Calculated properties

Al(CH3)3 adsorbate on NiAl(100), Al-terminated
functional: r2SCAN+rVV10//rev-vdW-DF2
remark: the same calculation in rev-vdW-DF2 missed its lab check on binding energies; some starts fell apart, so it may be short-lived
harmonic Gibbs free energy of adsorption at 10 Pa and 200 °C: -0.29 eV
harmonic Gibbs free energy of adsorption at 10 Pa and 300 °C: 0.00 eV
harmonic Gibbs free energy of adsorption at 10 Pa and 400 °C: 0.28 eV

PH3 adsorbed on η2-CuAl(001) terminated by Al and Cu (axes b < c < a)
functional: rev-vdW-DF2
remark: this method missed its lab check on binding energies
harmonic Gibbs free energy of adsorption at 10 Pa and 200 °C: 0.43 eV
harmonic Gibbs free energy of adsorption at 10 Pa and 300 °C: 0.64 eV
harmonic Gibbs free energy of adsorption at 10 Pa and 400 °C: 0.85 eV